Calculated properties

## monoclinic niobium(IV) telluride
r2SCAN results
magnetization M: 0.00 μB per atom

## KH4ClF4 [R3, #146]
r²SCAN+rVV10 results
magnetization M: 0.00 μB per atom

## rock-salt lithium bromide [Fm-3m, #225]
r2SCAN results
magnetization M: 0.00 μB per atom

## YRu3Si2 [P6/mmm, #191]
r2SCAN results
remark: the magnetic order is undecided
magnetization M: 0.16 μB per atom

## BiPaO4 [I41/amd, #141]
PBEsol results
magnetization M: 0.00 μB per atom

## HfHg [P4/mmm, #123]
r2SCAN results
magnetization M: 0.29 μB per atom

## Ca5(AsO4)3F [P-1]
r2SCAN results
magnetization M: 0.00 μB per atom

## YScSb2 [P4/mmm, #123]
r2SCAN results
magnetization M: 0.00 μB per atom